DFT results

When rhombohedral Sb₄S₃SeTe₂ in R3m, no. 160 is calculated with r2SCAN+rVV10, the cell volume per atom is 27.4 A^3/atom.